Computed values

## breakup of the free negative ion RhOCl$_2$⁻ into RhOCl⁻ and Cl fragments
ωB97M-V//ωB97X-D3(BJ) results
remark: not checked against measurements
dissociation energy at 0 K: 3.23 eV

## Cl⁻ formation from gas-phase PCl$_2$(SH)⁻ by neutral loss of PCl(SH)
ωB97M-V//ωB97X-D3(BJ) results
remark: not checked against measurements
dissociation energy at 0 K: 1.06 eV

## the gas-phase dissociation GaMe2(NEt2)⁺ → GaMe2⁺ + NEt2
ωB97M-V//ωB97X-D3(BJ) results
remark: not checked against measurements
dissociation energy at 0 K: 1.98 eV

## gas-phase dissociation AlCpCl⁻ (rearranged) → AlCl + Cp⁻
ωB97M-V//ωB97X-D3(BJ) results
remark: not checked against measurements
dissociation energy at 0 K: 1.60 eV

## gas-phase dissociation CF3COOH⁺ → CF3CO2⁺ (as loosely held pieces) + H, parent molecule: trifluoroacetic acid
ωB97M-V//ωB97X-D3(BJ) results
remark: not checked against measurements
dissociation energy at 0 K: 0.87 eV

## gas-phase dissociation AlMe2(nPr)⁻ → AlMe2 + nPr⁻
ωB97M-V//ωB97X-D3(BJ) results
remark: not checked against measurements; the ion is at best metastable
dissociation energy at 0 K: 3.35 eV

## I⁻ formation from gas-phase HOI⁻ by neutral loss of OH
ωB97M-V//ωB97X-D3(BJ) results
remark: not checked against measurements
dissociation energy at 0 K: 0.62 eV

## gas-phase dissociation InMe2(PH3)⁺ → InMe(PH3)⁺ + CH3
ωB97M-V//ωB97X-D3(BJ) results
remark: not checked against measurements
dissociation energy at 0 K: 2.81 eV

## the gas-phase dissociation LaCl2(SMe)⁻ → LaCl(SMe)⁻ + Cl
ωB97M-V//ωB97X-D3(BJ) results
remark: not checked against measurements
dissociation energy at 0 K: 5.56 eV

## the gas-phase dissociation LaMeCl2⁻ → LaMeCl + Cl⁻
ωB97M-V//ωB97X-D3(BJ) results
remark: not checked against measurements
dissociation energy at 0 K: 2.87 eV

## the gas-phase dissociation MoCl2⁻ → MoCl⁻ + Cl
ωB97M-V//ωB97X-D3(BJ) results
remark: not checked against measurements; a ground state's spin is unsure
dissociation energy at 0 K: 5.17 eV

## gas-phase dissociation ReO(NMe2)⁻ → Re(NMe2) + O⁻
ωB97M-V//ωB97X-D3(BJ) results
remark: not checked against measurements
dissociation energy at 0 K: 6.51 eV

## I⁻ formation from gas-phase TaI$_5$⁻ by neutral loss of TaI$_4$
ωB97M-V//ωB97X-D3(BJ) results
remark: not checked against measurements
dissociation energy at 0 K: 2.09 eV

## the gas-phase dissociation AlH(NMe2)2⁺ → AlH(NMe2)⁺ + NMe2
ωB97M-V//ωB97X-D3(BJ) results
remark: not checked against measurements
dissociation energy at 0 K: 2.79 eV

## the gas-phase dissociation MoSF2⁻ → MoF2 + S⁻
ωB97M-V//ωB97X-D3(BJ) results
remark: not checked against measurements
dissociation energy at 0 K: 4.58 eV

## breakup of the free negative ion CrBr$_2$⁻ into CrBr⁻ and Br fragments
ωB97M-V//ωB97X-D3(BJ) results
remark: not checked against measurements; a ground state's spin is unsure
dissociation energy at 0 K: 4.69 eV

## gas-phase dissociation SiCl2(NMe2)⁺ → SiCl2 + NMe2⁺
ωB97M-V//ωB97X-D3(BJ) results
remark: not checked against measurements; a ground state's spin is unsure; the ion is taken intact, though it has a lower isomer
dissociation energy at 0 K: 4.38 eV

## cleavage of free IrCl(OH)⁺ into Ir(OH) and Cl with the charge retained on the Cl fragment
ωB97M-V//ωB97X-D3(BJ) results
remark: not checked against measurements; a ground state's spin is unsure; spin-contaminated
dissociation energy at 0 K: 7.51 eV

## gas-phase dissociation Mo(O)MeCl⁺ → Mo(O)Me + Cl⁺
ωB97M-V//ωB97X-D3(BJ) results
remark: not checked against measurements
dissociation energy at 0 K: 9.18 eV

## the gas-phase dissociation PH2(SiH3)⁺ → PH2⁺ + SiH3
ωB97M-V//ωB97X-D3(BJ) results
remark: not checked against measurements
dissociation energy at 0 K: 3.74 eV

## the gas-phase dissociation IrOI⁺ → IrO⁺ + I
ωB97M-V//ωB97X-D3(BJ) results
remark: not checked against measurements; a ground state's spin is unsure; spin-contaminated
dissociation energy at 0 K: 2.64 eV

## Cl⁻ formation from gas-phase GaCl$_2$(OH)⁻ by neutral loss of GaCl(OH)
ωB97M-V//ωB97X-D3(BJ) results
remark: not checked against measurements
dissociation energy at 0 K: 2.11 eV

## the gas-phase dissociation RuBr2(CO)2⁺ → RuBr2(CO) + CO⁺
ωB97M-V//ωB97X-D3(BJ) results
remark: not checked against measurements; a ground state's spin is unsure
dissociation energy at 0 K: 6.61 eV

## SiCl$_3$⁺ + GeH$_3$ dissociation channel of isolated Si(GeH$_3$)Cl$_3$⁺
ωB97M-V//ωB97X-D3(BJ) results
remark: not checked against measurements
dissociation energy at 0 K: 1.33 eV